Computed values

DFT (LDA) gives the (110) surface of Ni2AgAl3 (space group P4/mmm) (6.1 Å film) a density of states within about 0.2 eV of the Fermi level of 0.368 states/eV per atom.
DFT (r2SCAN) gives a 2D sheet of HfTaS3Se (space group Pm) (1-layer-thick film) (remark: doubtful) a density of states within about 0.2 eV of the Fermi level of 0.375 states/eV per atom.
AM05 predicts that TaPtCuZn(110) (space group F-43m) (8.7 Å thick film) has a density of states within about 0.2 eV of the Fermi level of 0.630 states/eV per atom.
DFT (LDA) predicts that Sc4CNO2 (space group I4/mmm) has a density of states within about 0.2 eV of the Fermi level of 0.191 states/eV per atom.
hybrid DFT (HSE06) gives the (110) surface of BaSr4Ca (space group P4/mmm) (10.0 Å film) (remark: doubtful: the cells may differ in a second way, such as a distortion that only some of them made, so their differences needn't come from the stated change) a density of states within about 0.2 eV of the Fermi level of 1.249 states/eV per atom.
v2-sregTM predicts that a slab model of the (100) surface of PtPdZn4 (~8 Å thick, indexed on the ordered crystal's axes) has a density of states within about 0.2 eV of the Fermi level of 0.306 states/eV per atom.
hybrid DFT (HSE06) predicts that AuCu8(101) (space group I4/mmm) (9.9 Å thick film) has a density of states within about 0.2 eV of the Fermi level of 0.251 states/eV per atom.
rev-vdW-DF2 predicts that Zr2MoGe2(100) (space group P4/mbm) (13.6 Å thick film) has a density of states within about 0.2 eV of the Fermi level of 0.714 states/eV per atom.
DFT (r2SCAN) predicts that the (100) surface of Ti2CuH2 (space group I4/mmm) (4.7 Å film) has a density of states within about 0.2 eV of the Fermi level of 0.768 states/eV per atom.
AM05 predicts that the (10-10) surface of Ti3In3Al2 (space group P-62m) (19.2 Å film) has a density of states within about 0.2 eV of the Fermi level of 0.722 states/eV per atom.
hybrid DFT (HSE06) gives Ti2IrGe2(101) (space group P4/mnc) (9.6 Å thick film) a density of states within about 0.2 eV of the Fermi level of 0.411 states/eV per atom.
DFT (r2SCAN) predicts that MgPd2Cu(110) (space group Fm-3m) (10.7 Å thick film) (remark: doubtful) has a density of states within about 0.2 eV of the Fermi level of 0.251 states/eV per atom.